At the r²SCAN level, monoclinic Y2SnSi [No. 11] shows a real part of the dielectric function at 633 nm of 7.7 and an ε″(633 nm) of 13.
At the r²SCAN level, tetragonal ScAuGa2 [No. 123] shows a real part of the dielectric function at 633 nm of -3.2 and an ε″(633 nm) of 22.
According to r²SCAN, orthorhombic ScZrPtZn [No. 47] has a real part of the dielectric function at 633 nm of -4.3 and an ε″(633 nm) of 16.
According to r²SCAN, monoclinic SrMg3Ag [No. 11] has a real part of the dielectric function at 633 nm of -15 and an ε″(633 nm) of 13.
According to r²SCAN, BaSrAgGe [F-43m] has a real part of the dielectric function at 633 nm of 4.0 and an ε″(633 nm) of 13.
At the r²SCAN level, orthorhombic BaPt3GaSi [No. 63] shows a real part of the dielectric function at 633 nm of 0.30 and an ε″(633 nm) of 12.
At the r²SCAN level, orthorhombic CuAu8In2 [No. 71] shows a real part of the dielectric function at 633 nm of -13 and an ε″(633 nm) of 8.2.
At the r2SCAN+rVV10 level, rhombohedral Bi2AsP [No. 160] shows a real part of the dielectric function at 633 nm of 23 and an ε″(633 nm) of 16.
According to r²SCAN, monoclinic MgZnAl3 [No. 11] has a real part of the dielectric function at 633 nm of -41 and an ε″(633 nm) of 26.
At the r²SCAN level, tetragonal La2Ir4Ga3Al [No. 115] shows a real part of the dielectric function at 633 nm of 2.7 and an ε″(633 nm) of 24.
According to r²SCAN, tetragonal YAu4Al3 [No. 123] has a real part of the dielectric function at 633 nm of -13 and an ε″(633 nm) of 16.
At the r²SCAN level, cubic YCoZn4 [No. 216] shows a real part of the dielectric function at 633 nm of 4.6 and an ε″(633 nm) of 31.
At the r²SCAN level, Mg6AuGa2 [Immm] shows a real part of the dielectric function at 633 nm of -9.1 and an ε″(633 nm) of 6.8.
At the r²SCAN level, Pt3Ge [Imma] shows a real part of the dielectric function at 633 nm of 8.8 and an ε″(633 nm) of 37.
At the r²SCAN level, Mg4InSn4 [I4/m] shows a real part of the dielectric function at 633 nm of -31 and an ε″(633 nm) of 20.
At the r²SCAN level, orthorhombic Ni2Cu5Ga [No. 55] shows a real part of the dielectric function at 633 nm of -13 and an ε″(633 nm) of 19.
According to r²SCAN, tetragonal CaReN2 [No. 123] has a real part of the dielectric function at 633 nm of 1.8 and an ε″(633 nm) of 14.
According to r2SCAN+rVV10, NbSe5 [Cmcm] has a real part of the dielectric function at 633 nm of 0.95 and an ε″(633 nm) of 7.4.
According to r²SCAN, hexagonal YSe [No. 194] has a real part of the dielectric function at 633 nm of -8.6 and an ε″(633 nm) of 8.9.
According to r²SCAN, orthorhombic As3P [No. 25] has a real part of the dielectric function at 633 nm of 4.6 and an ε″(633 nm) of 23.
At the r²SCAN level, LaNi6Ga6 [Immm] shows a real part of the dielectric function at 633 nm of -4.9 and an ε″(633 nm) of 16.
According to r²SCAN, IrPd2Zn3Ga3 [P-62m] has a real part of the dielectric function at 633 nm of -5.4 and an ε″(633 nm) of 19.
At the r²SCAN level, HfPd9Zn2 [P4/mmm] shows a real part of the dielectric function at 633 nm of 10 and an ε″(633 nm) of 24.
According to r²SCAN, orthorhombic AcMg2Ag [No. 63] has a real part of the dielectric function at 633 nm of -13 and an ε″(633 nm) of 23.